First-principles data

Task: estimate the DD-RSH-CAM result for Gd on Cd's site in zinc-blende CdTe (F-43m) (remark: this method missed its lab check).
Answer: highest stable charge 1 e and lowest stable charge 0.00 e